DFT results

Calculations on CeCl₆RbSc (C2/c, #15) with r²SCAN+U yield a formation enthalpy of -2.43 eV/atom.
With r2SCAN meta-GGA, we obtain for Ga₃Ti₄ (P6₃/m, #176) a formation enthalpy of -0.39 eV/atom.
With r²SCAN+rVV10, we obtain for AgCs₂MnS₄ (Fddd, #70) a formation enthalpy of -0.89 eV/atom.
With r2SCAN meta-GGA, we obtain for MgSn4 (P21/c) a formation enthalpy of 0.08 eV/atom.
With r2SCAN meta-GGA, we obtain for La₂PdRh (P2₁/m, #11) a formation enthalpy of -0.83 eV/atom.
Calculations on Cd₄F₁₂Na₃ (Im3̄, #204) with r2SCAN meta-GGA yield a formation enthalpy of -2.46 eV/atom.
With r²SCAN+rVV10, we obtain for HgRbTe (Imm2, #44) a formation enthalpy of -0.71 eV/atom.
With r²SCAN+U, we obtain for CuMn₅O₂₄P₆ (P1, #1) a formation enthalpy of -2.17 eV/atom.
Calculations on Rb3LaY2S6 (C2/m) with r²SCAN+rVV10 yield a formation enthalpy of -2.18 eV/atom.
With r²SCAN+rVV10, we obtain for (NH₄)₄P₄S₈·2H₂O (Pbam, #55) a formation enthalpy of -0.50 eV/atom.
With r²SCAN+rVV10, we obtain for Rb3K4NaCl8 (R-3m) a formation enthalpy of -2.24 eV/atom.
Calculations on CuNb (Cmcm, #63) with r2SCAN meta-GGA yield a formation enthalpy of 0.06 eV/atom.